Calculated properties

At the r2SCAN+U+rVV10 level, FeNF2 (space group C2/m, no. 12) shows an average QTAIM atomic volume of Fe of 10.4 Å^3, an average QTAIM atomic volume of N of 17.4 Å^3 and an average QTAIM atomic volume of F of 14.8 Å^3. According to r²SCAN, TiMn2Ga4 (space group I4/mmm, no. 139) has a titanium 3d density of states at the Fermi energy per eV per titanium atom of 0.94, a manganese 3d density of states at the Fermi energy per eV per manganese atom of 0.69, a gallium 4s density of states at the Fermi energy per eV per gallium atom of 0.013 and a gallium 4p density of states at the Fermi energy per eV per gallium atom of 0.15. At the r²SCAN level, MgZr2Ni9 (space group P4/mmm, no. 123) shows a magnetic moment per atom of 0.10 μB/atom. At the r2SCAN+U level, CoMn2V3(PO4)6 (space group P1, no. 1) shows a d(log moment)/d(log volume) of 0.14 and a K of 133 GPa.